Calculated properties

compound  symmetry  case  functional  remark  result
Fr4TeO5  I4, no. 79  tellurium-site niobium (Nb_Te), 1 of 4 replaced  r2SCAN  doubtful: the cell's symmetry or starting geometry may have kept it from a lower structure  substitution energy -4.7 eV
Hf2As  P-62m, no. 189  (10-10)-oriented surface, 18.7 Å thin film  TASK  -  density of states within about 0.2 eV of the Fermi level 0.464 states/eV per atom